DFT results

1. 4H-carborundum [P6_3mc, hexagonal], chlorine on the carbon site paired with aluminum on the silicon site, 4H polytype, charge -1, spin 1/2, on the hexagonal site of C and the quasi-cubic site of Si, about C1 symmetry, nucleus: Si with 3 C at 1.83 to 1.84 Å, 1 Cl at 2.47 Å and 1 Si at 2.63 Å, with the most spin: hybrid DFT (HSE06) (remark: the isotropic part lacks core polarization) isotropic ²⁹Si hyperfine coupling a -128 MHz, axial ²⁹Si hyperfine coupling b (A∥ = a + 2b) -45.4 MHz
2. diamond cubic elemental silicon, chromium interstitial defect paired with a substitutional gallium impurity, charge 0, spin 5/2, about C3v symmetry, nucleus: Si with 3 Si at 2.34 to 2.39 Å, 1 Ga at 2.47 Å and 1 Cr at 2.74 Å, 2.74 Å from the atom with the most spin, mean of 3 alike: r²SCAN on HSE06 geometries (remark: the isotropic part lacks core polarization) isotropic ²⁹Si hyperfine coupling a 1.23 MHz, axial ²⁹Si hyperfine coupling b (A∥ = a + 2b) -1.81 MHz